Simulation summary

According to derived from the RPA on the spins' coupling (on r2SCAN+U's orbitals), Mn3GeO6 in R3 has a lead of the best antiparallel order over parallel spins by the RPA of 46 meV per magnetic atom. At the r²SCAN level, the (101) face of Li2SnS3 in C2/c shows a surface energy of 0.38 J/m². At the r2SCAN+U level, La2MoO5 in P4/m shows a calculated band gap of 1.03 eV. At the r2SCAN+U, by a search for non-collinear orders level, LiMo2O4 in Imma shows a net moment with spins free to turn of 0.00 μB per formula unit.